* Mg2Nb2Se7 (C2/m): r2SCAN meta-GGA minimum optical phonon frequency ω_min at the Γ point (imaginary modes negative) -110.8 cm^-1
* Hf-Ni-Bi compound HfNiBi (F-43m), -1.5% (110) biaxial strain: r2SCAN meta-GGA DOS within ~0.2 eV of EF 0.552 states/eV per atom, mean Fermi speed 5.053 10⁵ m/s, strain energy 4.517 meV/atom, mean in-plane normal stress in the tension-positive convention -2.467 GPa
* magnesium cadmium zinc telluride Mg2CdZn3Te6 (P3m1): r2SCAN meta-GGA formation energy -0.71 eV atom⁻¹
* strontium aluminum telluride SrAl2Te4 (I422): DFT (PBEsol) minimum optical phonon frequency ω_min at the Γ point (imaginary modes negative) 37.16 cm^-1, direction-averaged optical dielectric constant 8.062, directionally averaged long-wavelength refractive index 2.839
* Ge2C3 (C2/m): HSE06 hybrid DFT mean atomic volume 10.7 Å3/atom
* Ca3Mg3Zn2 (P-62m): EV93 DOS within ~0.2 eV of EF 0.714 states/eV per atom
* stannite CuZn2InS4, +2.4% [110] uniaxial strain: PBEsol+D3(BJ) mean atomic volume 19.7 Å3/atom
* alpha-Ti (P6_3/mmc), shear strain of +3% between the [11-20] and [1-100] directions: r2SCAN meta-GGA (remark: doubtful: differences from other cells or methods may come from unequal k-meshes, smearings or other settings; without LO-TO splitting) highest optical phonon frequency at Γ 168 cm^-1
* ordered InSe0.5S0.5 (Cm), +1% [010] uniaxial strain: LDA (VWN) theoretical lowest direct band-gap energy E_dir 1.218 eV
* Cs-Ba-Sr-Bi compound Cs4BaSr3Bi4 (I-42m): PBE0+SOC polycrystalline shear wave velocity 1.157 km/s, Debye temperature from elastic constants 103.0 K
* hafnium palladium silicide Hf2PdSi2 (Immm), at 1.5 GPa: r2SCAN+D3(BJ) DOS within ~0.2 eV of EF 0.480 states/eV per atom
* cerium iridium cobalt oxide CeIrCoO6 (P312): r2SCAN meta-GGA formation energy -1.84 eV atom⁻¹